Calculated properties

crystal  symmetry  case  theory  remark  result
bilayer of a-HfO2 on top of a-InGaZn4O7  -  Hf atom (bonded to 5 O at 2.02 to 2.31 Å and 1 Ga at 3.13 Å; 2.0 Å from the defect's centre; 0.3 Å into the amorphous HfO2 from the interface) at an O vacancy (charge 0; 0.6 Å into the amorphous InGaZn4O7 from the interface) in a stack  PBEsol ΔSCF on HSE06 geometries  atoms' shifts narrowly missed their lab check; one small model of the interface; the frozen core made Hf's shifts 21% too large in test molecules  Hf 4f binding energy shift with respect to the same atom without the defect 0.01 eV; ΔEB^initial(Hf 4f) vs. the same atom without the defect 0.27 eV; final-state relaxation contribution to the Hf 4f BE shift vs. the same atom with no defect -0.26 eV
rhombohedral MoS2  -  platinum at the molybdenum position  HSE06 hybrid DFT  spin-orbit coupling matters here, and is left out; less sure for a partly filled d or f shell  charge-state transition level (0/-) referenced to the VBM 0.53 eV; charge-state transition level (0/-) under the CBM 0.76 eV
elementary step SiI2CH3* → CH3* + SiI2* over Mo/Si-terminated MoSi2(110) (tetragonal phase)  -  -  optB88-vdW//rev-vdW-DF2  the same calculation in rev-vdW-DF2 missed its lab check  intrinsic activation energy of the surface step, from the adsorbed reactant 1.98 eV
gas-phase ligand exchange Al(CH3CH(CH3)O)(CH3)2 + Ga(CH3)3 → Al(CH3)3 + Ga(CH3CH(CH3)O)(CH3)2  -  -  collision-limit rate theory on PW6B95-D3(BJ)//ωB97X-D3(BJ)  not checked against measurements; no saddle was found, and the real rate may be far lower  log10 rate constant (upper bound, cm3 molecule-1 s-1, 100 °C, high-P limit) -17.8; log10 rate constant (upper bound, cm3 molecule-1 s-1, 200 °C, high-P limit) -16.1; log10 rate constant (upper bound, cm3 molecule-1 s-1, 300 °C, high-P limit) -14.9; log10 rate constant (upper bound, cm3 molecule-1 s-1, 400 °C, high-P limit) -14.1
the aqueous cleavage of the Si-N bond of Si(OH)3-NH2 (a cluster model of silicon nitride) by HF2⁻  -  no further explicit waters, etchant at 1 mol/L, associative path  PBE0-D3(BJ)/SMD//B3LYP-D4  this method missed its lab check; the change with temperature is unreliable; with so few waters the barrier may be far off; ωB97M-V's Si-N barriers are far below those from measured etch rates  log10 of the Eyring rate constant per bond (s⁻¹) at 80 °C and 1 M etchant 3.4
monoclinic HfO2  P21/c  C on O's site next to La on Hf's site, on the O site with 4 Hf neighbours at a mean 2.20 Å, net spin 0 μB at charge -1 and 1 μB at charge -2, in a metastable form at charge -2  HSE06 hybrid DFT  a lower electronic state was found; from an extrapolated curve; such values missed their lab check  ΔE_rel at q = -2, initial geometry q = -1 2.66 eV; Huang-Rhys parameter for charge state -2, from the relaxed geometry of charge state -1 91
SiHCl3* → SiCl3* + H* on Si-terminated C54-TiSi2(111) with 10.3 Cl/nm² preadsorbed  -  supercell area of 1.36 nm²  RPBE//rev-vdW-DF2  the surface itself rearranges; the layer rearranges into a lower form than its reference; the layer has a lower arrangement that the search missed; the barrier may be too high, as the path starts above the reactants' lowest state; counts from the reactant's rearranged layer; the top may be too high, as its layer is in a higher form than the reactant's; may include a further rebuilding of the surface; a lower path, on which other bonds change too, may exist; the reactant is unbound in this method, so this means little  intrinsic activation energy of the surface step, from the adsorbed reactant 1.77 eV
wurtzite GaN  P6_3mc  tin at the gallium position next to manganese at the gallium position, charge +1, spin 2, about C1 symmetry, nucleus: Mn with 4 N at 1.94 to 2.06 Å, part of the defect and with the most spin  r²SCAN on HSE06 geometries  transition-metal guests' couplings missed their lab check; the orbital term is left out, and may be large  isotropic part of the manganese-55 hyperfine interaction -66.1 MHz; ⁵⁵Mn dipolar HFC constant (A∥ − A_iso)/2 22.1 MHz
m-ZrO2  -  titanium at the zirconium position, charge -1, spin 1/2, about C1 symmetry, nucleus: Zr with 7 O at 2.08 to 2.27 Å, 3.45 Å from the atom with the most spin  HSE06 hybrid DFT  not checked against measurements  e²qQ/h (⁹¹Zr) -18.5 MHz; η_EFG 0.28
reaction Rh(EtCp)(CO)2* → Rh(EtCp)(CO)* + CO* on Rh(111) precovered with 5.7 NH per nm²  -  supercell area of 1.57 nm²  rev-vdW-DF2  -  Rh-C bond length in the transition state (breaking bond) 2.55 Å; transition-state imaginary-mode wavenumber with immobile slab atoms, sign dropped 149 cm-1; net QTAIM charge on the adsorbate in the transition state -0.28 e; E_ZPE(TS) − E_ZPE(IS) -0.01 eV
monoclinic As2Se3  -  iodine at the selenium position, occupying 4e with 2 As neighbours at an average 2.43 Å  HSE06 hybrid DFT  -  minimum I–As interatomic distance in charge state +1 2.64 Å; distance of the I atom from the lattice site, charge +1 0.19 Å; minimum I–As interatomic distance in charge state 0 2.65 Å; distance of the I atom from the lattice site, charge 0 0.39 Å; minimum I–As interatomic distance in charge state -1 2.63 Å; distance of the I atom from the lattice site, charge -1 0.46 Å
grain boundary diffusion of Ag along the Σ5 (210)[001] symmetric tilt grain boundary in fcc Ir  -  -  DFT (PBEsol)  the same calculation in r2SCAN missed its lab check  relative stability of substitutional Ag (energy above the lowest-energy Ag state there) 0.00 eV; excess energy of the Ag_Ir–V_Ir defect complex over the most favorable Ag state there 1.21 eV; energy of the Ag interstitial/interstitialcy relative to the lowest-energy Ag configuration there 1.86 eV
the gas-phase dissociative electron attachment e⁻ + ScCl2(NiPr2) → ScCl2⁻ + NiPr2  -  -  r²SCAN-D4//ωB97X-D3(BJ)  not checked against measurements  thermochemical threshold Eth(0 K) 2.48 eV
gas-phase ligand-exchange reaction SiH3I + BH3 → SiH4 + BH2I  -  -  CCSD(T)//ωB97X-D3(BJ)  not checked against measurements; its basis overbinds saddles with such heavy atoms, so the barrier is probably too low  enthalpy barrier at 298 K with respect to the free reactants on the singlet potential energy surface 46.8 kJ/mol
Ti2N  P4_2/mnm  diffusion of interstitial chlorine, kick-out ground state Cl_N, highest-energy saddle point along [001], nearest neighbours of Cl: 8 Ti, 4 N  r2SCAN meta-GGA  rough, from a coarse k-mesh  V_rel 11.4 Å³
gaseous Ta(CH2SiMe3)Cl4  -  name: tetrachloro(trimethylsilylmethyl)tantalum  ωB97M-V//ωB97X-D3(BJ)  -  anion relaxation energy (E_relaxed − E_neutral geometry) -0.28 eV
(Sr, Si)-codoped w-AlN with Sr on 4.17% and Si on 4.17% of cation sites  -  σ = 0, Al44Sr2Si2N48 SQS (one configuration), homogeneous P reversal, wurtzite → h-BN-like → inverted wurtzite  DFT (PBEsol)  not checked against measurements  energy barrier for polarization reversal 244.6 meV per formula unit; energy difference between the reversed and initial states at fixed dopant positions 4.2 meV per formula unit; spontaneous polarisation along c, taken as half the switched charge 131.9 μC/cm²
In-Ga-Zn oxide (amorphous, 2:1:2 metal atomic ratio)  -  O atom (bonded to 2 In and 1 Zn; 3.31 Å from the defect) at interstitial H (charge +1; as a hydroxyl; nearest metals In at 2.5 Å, In at 2.5 Å, In at 2.7 Å, Zn at 3.0 Å and In at 3.3 Å)  r2SCAN meta-GGA  not checked against measurements; a learned potential made the glass; without the cell's charged background, about 0.2 eV higher per unit of positive charge; with the core hole its sign may differ  initial-state oxygen 1s core-electron binding energy minus its mean value in the film without defects -0.57 eV; defect-induced initial-state shift in the O 1s binding energy of the same atom 0.10 eV
reaction IrCl(CO)3* → IrCl(CO)2* + CO* on Si-terminated IrSi(011) (axes b < a < c) precovered with 3.8 N(CH3)2 per nm²  -  supercell area of 1.57 nm²  rev-vdW-DF2  this method missed its lab check on clean surfaces' barriers; it may split as it lands; the saddle has no imaginary mode on a rigid slab  intrinsic activation energy of the surface step, from the adsorbed reactant 0.00 eV
V_C near the SiO2/4H-SiC(1-100) interface  -  in 4H-SiC, 2.0 Å from interface 1, site coordinated by 4 Si  r2SCAN meta-GGA  one site in one model; the defect moves or rebonds away from this site; the same calculation in HSE06 missed its lab check  thermodynamic transition level ε(+1/0) relative to the 4H-SiC valence band maximum 1.69 eV
As-substituted In2O3 (Ia-3, 3.12% of In atoms replaced, dopant density 9.5×10²⁰ cm⁻³)  -  charge-neutral periodic doping, site bonded to 6 oxygen atoms, cell fixed to the undoped r2SCAN lattice, dopant site symmetry 1, no spin-orbit interaction  TASK on r²SCAN geometries  not checked against measurements  calculated bandgap of the undoped material 2.672 eV
the gas-phase protolysis Al(CH3)2Cl + HBr → Al(CH3)BrCl + CH4  -  -  ωB97X-D3(BJ)  -  molar reaction entropy ΔrS at T = 298 K and p = 1 bar -9.6 J/(mol K); zero-point vibrational energy contribution to the heat of reaction 12.1 kJ/mol
gaseous InMe(NMe2)  -  name: (dimethylamido)(methyl)indium  binary-encounter-Bethe (BEB) theory on G0W0 levels//ωB97X-D3(BJ)  not checked against measurements  ionization rate constant Kiz for Maxwellian electrons at Te = 2 eV 1e-15 m³/s; ionization rate constant Kiz for Maxwellian electrons at Te = 3 eV 5.8e-15 m³/s; ionization rate constant Kiz for Maxwellian electrons at Te = 5 eV 2.9e-14 m³/s; ionization rate constant Kiz for Maxwellian electrons at Te = 10 eV 1.3e-13 m³/s
reaction Zr(CH3CH(CH2)CH3)Br3* + H* → ZrBr3* + CH3CH(CH3)CH3* on Al-terminated D023-ZrAl3(110)  -  -  rev-vdW-DF2  -  Zr-C bond length in the transition state (breaking bond) 2.43 Å; r(C···H) of the newly forming bond in the transition structure 1.54 Å; transition-state imaginary-mode wavenumber with immobile slab atoms, sign dropped 841 cm-1; net QTAIM charge on the adsorbate in the transition state -1.40 e; E_ZPE(TS) − E_ZPE(IS) -0.01 eV
reaction Si3H8* → SiH3SiH2SiH2* + H* on Co/Si-terminated CoSi(100) precovered with 1.9 (EtCp) per nm²  -  supercell area of 1.56 nm²  RPBE//rev-vdW-DF2  it may split as it lands; the barrier may be too low, as DFT didn't follow the whole path  intrinsic activation energy of the surface step, from the adsorbed reactant 0.11 eV
clean Cu(111) surface  -  surface Cu atom (bonded to 9 Cu, and to C of the adsorbate; 0.1 Å above the adsorbate-free surface's top heavy atom; one of 3 alike) beside the adsorbed product of the step Me* → CH2* + H* (earlier: Me is adsorbed alone), adsorbed at an areal density of 1.14/nm²  r²SCAN on r²SCAN+rVV10 geometries  the product may have lower forms  ground-state Bader charge of Cu 0.14 e; Cu Bader charge (core-hole state, incl. hole charge) 0.63 e; spread of initial-state Cu 2p3/2 binding-energy shifts over like sites (maximum minus minimum) 0.29 eV
Zn_2 on clean RuAl(110)  -  lowest-energy isomer identified, without surface reaction  RPBE  the same calculation in r2SCAN+rVV10 missed its lab check  Eb/n relative to isolated adatoms (positive = attractive) 0.09 eV; energy to remove one atom from the cluster as an isolated adatom 0.17 eV; energy per atom relative to the bulk metal -0.52 eV; per-atom atomisation energy of the adsorbed cluster into gas-phase atoms, leaving the clean slab 1.26 eV
interstitial fluorine in amorphous gallium zinc oxide (Ga:Zn = 2:1)  -  at a site where it rests at charge -1 as a fluoride ion, with F bonded to Ga at 1.84 Å, Fermi level at the conduction band minimum, against ½F2  HSE06 hybrid DFT  a learned potential made the glass; not checked against measurements; one site in one model  ΔEf (charge -1) -3.23 eV
alpha-Al2O3  R-3c  C on O's site next to Ga on Al's site, charge -1, spin 1/2, about C1 symmetry, nucleus: Al with 5 O at 1.87 to 2.08 Å and 1 C at 1.97 Å, 1.97 Å from the atom with the most spin  PBEsol on HSE06 geometries  the isotropic part lacks core polarization  ²⁷Al isotropic hyperfine coupling constant 80.2 MHz; b(²⁷Al) = (A∥ − A_iso)/2 7.65 MHz
reaction MoHCp2* → MoCp2* + H* on Si-terminated Mo5Si3(110)  -  -  rev-vdW-DF2  this method puts whole depositions too far uphill  reaction energy at infinite separation of the adsorbed species -0.55 eV
a 4-atom Sb cluster on bare Si(100), with buckled dimers (p(2×2))  -  lowest form found, unreacted with the surface  r²SCAN+rVV10  this method missed its lab check; the intact adatom is only metastable  Eb/n relative to isolated adatoms (positive = attractive) 0.56 eV; energy to remove one atom from the cluster as an isolated adatom 1.25 eV
Zn3MgSe4  P-43m  interstitial ruthenium, ordered phase of the alloy  HSE06 hybrid DFT  -  minimum Ru–Se interatomic distance in charge state +2 2.67 Å; minimum Ru–Zn interatomic distance in charge state +1 2.65 Å; minimum Ru–Zn interatomic distance in charge state 0 2.57 Å